Crystal  Space group  Case  Theory  Work function [eV]  experiment
copper monoxide (CuO)  P4₂/mmc  (101) face, 10.2 Å thin film  PW91  5.54  CuO (C2/c): work function 5.34 eV (photoemission)